transition-state theory on optB88-vdW//r²SCAN+rVV10 gives (1,3-cyclohexadiene)(p-cymene)ruthenium adsorbed on a full inhibitor layer of acetic acid (bound by AcOH + NH2* → C2H3O2* + NH3; 4.3 per nm²) on a-Si3N4 with 4.3 NH2/nm² and 4.3 NH/nm² (1.16 nm² cell, gas at 10 Pa) (remark: not checked against measurements; one patch of a glass that a learned potential made; the slab has a lower form; with estimated vibrations) a log₁₀ of the equilibrium fractional surface coverage of the undissociated molecule at 250 °C, reactions excluded of -4.1.

transition-state theory on optB88-vdW//r²SCAN+rVV10 predicts that butylsilane adsorbed on bare Cu(111) (0.88 nm² cell, gas at 10 Pa) (remark: not checked against measurements) has a log₁₀ of the equilibrium fractional surface coverage of the undissociated molecule at 250 °C, reactions excluded of -9.0.

transition-state theory on r²SCAN+rVV10 predicts that tetrakis(dimethylamido)hafnium adsorbed on a full inhibitor layer of 3-hexyne (bound by hexyne → C6H9* + ½ H2; 3.2 per nm²), less one molecule per cell, on bare Ru(0001) surface (1.57 nm² cell, gas at 10 Pa) (remark: not checked against measurements; a better pose may have been missed; with estimated vibrations) has a log₁₀ of the equilibrium fractional surface coverage of the undissociated molecule at 250 °C, reactions excluded of -9.4.

transition-state theory on optB88-vdW//r²SCAN+rVV10 gives MoO2Cl2 adsorbed on a full inhibitor layer of benzotriazole (bound by benzotriazole + OH* → C6H4N3* + H2O; 2.1 per nm²), less one molecule per cell, on amorphous SiO2 surface with an OH density of 4.1 nm⁻² (1.45 nm² cell, gas at 10 Pa) (remark: not checked against measurements; a better pose may have been missed; one patch of a glass that a learned potential made; the reference layer relaxed to a lower form; the slab has a lower form; with estimated vibrations) a log₁₀ of the equilibrium fractional surface coverage of the undissociated molecule at 400 °C, reactions excluded of -7.4.

transition-state theory on r²SCAN+rVV10 predicts that MoCl5 adsorbed on a full inhibitor layer of trimethoxy(phenyl)silane (bound by SiPh(OMe)3 → SiC9H13O3* + ½ H2; 1.3 per nm²), less one molecule per cell, on bare W(110) surface (1.48 nm² cell, gas at 10 Pa) (remark: not checked against measurements; with estimated vibrations) has a log₁₀ of the equilibrium fractional surface coverage of the undissociated molecule at 400 °C, reactions excluded of 0.0.

transition-state theory on HSE06-D3(BJ)//r²SCAN+rVV10 gives octylphosphonic acid adsorbed on amorphous Al2O3 surface with an OH density of 7.2 nm⁻² (2.22 nm² cell, gas at 10 Pa) (remark: not checked against measurements; includes a surface proton's move; one patch of a glass that a learned potential made; the slab has a lower form) a log₁₀ of the equilibrium fractional surface coverage of the undissociated molecule at 250 °C, reactions excluded of 0.0.

transition-state theory on rev-vdW-DF2//r²SCAN+rVV10 predicts that (1-ethyl-1,4-cyclohexadiene)(ethylbenzene)ruthenium adsorbed on amorphous HfO2 surface with an OH density of 6.7 nm⁻² (1.19 nm² cell, gas at 10 Pa) (remark: not checked against measurements; crowded by its periodic images; one patch of a glass that a learned potential made) has a log₁₀ of the equilibrium fractional surface coverage of the undissociated molecule at 250 °C, reactions excluded of -4.8.

transition-state theory on optB88-vdW//r²SCAN+rVV10 predicts that bis(cyclopentadienyl)ruthenium adsorbed on a full inhibitor layer of pyridine (bound by pyridine → C5H4N* + ½ H2; 4.5 per nm²) on bare TiN(100) slab (1.78 nm² cell, gas at 10 Pa) (remark: not checked against measurements; with estimated vibrations) has a log₁₀ of the equilibrium fractional surface coverage of the undissociated molecule at 250 °C, reactions excluded of -6.1.